Simulation summary

GaMe3 adsorbed on bare amorphous Al2O3, molecularly adsorbed at 0.90 per nm² by ωB97M-V//r2SCAN+rVV10 (remark: not checked against measurements; partly dissociated, with a bond stretched by over 18%; one small patch, and a learned potential made the glass; at best metastable, as a reacted form is lower in r2SCAN+rVV10) => adsorption energy (negative if bound) -1.84 eV
the reaction AlI3* → AlI2* + I* on Al/Ir-terminated IrAl(110) precovered with 4.9 I per nm², 1.02 nm² cell by optB88-vdW//rev-vdW-DF2 (remark: the same calculation in rev-vdW-DF2 missed its lab check on clean surfaces' barriers; any barrier to entering the layer is left out) => energy of the transition state relative to the gas-phase reactant -0.52 eV
acid hydrolysis of the Ge–Si bond in the SiGe cluster model GeH2(OH)-SiH3 by aqueous H3O⁺, 3 additional explicit water molecules, 1 M etchant, direct pathway without adduct formation by PBE0-D3(BJ)/SMD//B3LYP-D4 (remark: this method missed its lab check; the change with temperature is unreliable; probably too high, as the hydronium must stay beside the bond; ωB97M-V's barriers for Ge and SiGe are far above those from measured etch rates) => log10 of the Eyring rate per bond in s⁻¹ (80 °C, 1 mol/L of etchant) -17.1, log10 of the Eyring rate per bond in s⁻¹ (160 °C, 1 mol/L of etchant) -13.4
otherwise H-covered Ge(001)-2×1, reaction Si3H8(g) → Si2H5* + SiH3* (dissociative adsorption; Si2H5 goes to the Ge atom and SiH3 to the Sn atom) at the two atoms of one dimer (bare Ge and bare Sn), 2.56 nm² cell by rev-vdW-DF2//r2SCAN+rVV10 (remark: not checked against measurements) => adsorption energy before reaction (negative if bound) -0.53 eV, reaction energy (from the separated reactants to the product, at the best site found) -1.56 eV
the aqueous cleavage of the Ge-O bond of GeH(SiH3)2-OH (a cluster model of SiGe) by HF2⁻, 3 further explicit waters, etchant at 1 mol/L, associative path by ωB97M-V/SMD//B3LYP-D4 (remark: this method missed its lab check; the change with temperature is unreliable) => Gibbs energy barrier at 80 °C (largest rise from the reactants or any minimum reached first) 53.7 kJ/mol, log10 of the Eyring rate per bond in s⁻¹ (80 °C, 1 mol/L of etchant) 4.9
wurtzite aluminium nitride [P6_3mc, #186], scandium-on-aluminum substitution adjacent to a lithium-on-aluminum substitution, charge +1, spin 3/2, about Cs symmetry, nucleus: Al with 4 N at 1.85 to 1.91 Å, 1.91 Å from the atom with the most spin, mean of 2 alike by DD-PBE0 on HSE06 geometries (remark: the isotropic part lacks core polarization) => isotropic ²⁷Al hyperfine coupling a -8.75 MHz, axial ²⁷Al hyperfine coupling b (A∥ = a + 2b) 0.44 MHz
ZrO2:(Ca,Mo) in the polar Pca2₁ phase, on 6.25% and 6.25% of cation sites respectively, stress-free, one Zr28Ca2Mo2O64 SQS, homogeneous ferroelectric reversal, oxygen shifting across the cation planes via the Pbcm phase by r2SCAN+rVV10 (remark: not checked against measurements) => switching barrier 113.3 meV per formula unit, energy of the reversed state relative to the start, with the dopants left in place 2.2 meV per formula unit, spontaneous polarization (half the charge switched along c) 67.4 μC/cm²
non-crystalline In–Ga–Zn oxide with [In]:[Ga]:[Zn] = 2:3:1, Ga atom (bonded to 4 O at 1.83 to 1.88 Å) (the lower in coupling of 2 such), pristine, quenched model 5 by r2SCAN with semicore states (remark: such values missed their lab check; a learned potential made the glass) => quadrupole coupling C_Q of ⁷¹Ga -16.2 MHz